Simulation summary

According to r²SCAN ΔSCF on r²SCAN+rVV10 geometries, a Cl atom (bonded to Zr, and to 2 Hf of the surface) of intact adsorbed ZrCl4 on bare m-HfO$_{2}$(001) surface (coverage 0.95 × 10¹⁴ cm⁻²) (remark: its lab check passed, but had no case like this; the surface is metastable, as it has a lower form; partly dissociated, with a bond stretched by over 18%; a bond of the surface opens) has a Cl 2p3/2 BE (vs. E$_{vac}$ of the adsorbate-free surface, one-point calibration to experiment) of 205.03 eV.